First-principles data

SrPdP [P213], (001) slab, 9.5 Å thick layer
functional: HSE06 hybrid DFT
remark: doubtful: it includes the strain energy of another functional's geometry
surface energy γ: 0.95 J/m2

alpha-UO3 [P-3m1], (10-10) surface, 19.5 Å film
functional: MACE-MPA-0+D3(BJ) (machine-learned potential)
surface energy γ: 0.71 J/m2

Sr2AgGe2 [C2/m], (010) slab, 9.3 Å thick layer
functional: MACE-MPA-0 (machine-learned potential)
surface energy γ: 0.73 J/m2

Hf4FeSi [P4/mcc], (101) slab, 6.1 Å thick layer
functional: DFT (PBEsol)
surface energy γ: 2.17 J/m2